Computed values

Compound; Symmetry; Theory; Magnetization M [μB per atom]
monoclinic AgAuAs2Te2; P2_1/c, monoclinic; r2SCAN+rVV10; 0.00